Computed values

Compound, Space group, Case, Functional, Remark, Result
S4Se2Ti3, C2/m, at a pressure of 4 GPa, BEEF-vdW, -, density of states within about 0.2 eV of the Fermi energy 0.230 states/eV per atom
L12-ordered CoNi3, -, -, DFT (LDA), -, lowest zone-centre optic mode frequency (negative when imaginary) 219.4 cm^-1
GaWO4F, P4/nmm, -, DFT-PBEsol, -, formation energy per atom -2.2 eV per atom
Ta3NbRe2, P4/mmm, -, SevenNet-0 (machine-learned potential), -, lowest zone-centre optic mode frequency (negative when imaginary) 55.48 cm^-1
AgAl5Ti2, Amm2, -, LAK, -, net magnetic moment μ 0.1 Bohr magnetons per atom
Sr4ZnMg, P4/mmm, -, HSE12s, -, incompressibility 16 GPa
Al3Pt2Ru2Ti, P4mm, -, r²SCAN+SOC, -, mean atomic volume 14 Å^3/atom
AgIn2Ni3, P6/mmm, -, DFT-PBEsol, -, density of states within about 0.2 eV of the Fermi energy 0.790 states/eV per atom; GH 41.29 GPa; Hill Young's modulus EH 111.0 GPa; elastic stiffness c11 172.5 GPa; elastic stiffness c12 111.9 GPa; elastic stiffness c13 70.28 GPa
CCs4N4Si, C2/m, -, DFT-PBEsol, doubtful, one-third of the trace of the high-frequency dielectric tensor 3.484; orientationally averaged refractive index in the long-wavelength limit 1.866
Ba2InO3Br, P4/nmm, +2% biaxial strain in the (001) plane, DFT-PBEsol, without LO-TO splitting, highest Γ-point phonon frequency 580 cm^-1
Nb2Ni3Pt6Sc, C2/m, -, DFT-PBEsol, -, formation energy per atom -0.7 eV per atom
Al4AsS3, I4/mmm, -, optPBE-vdW, -, density of states within about 0.2 eV of the Fermi energy 0.337 states/eV per atom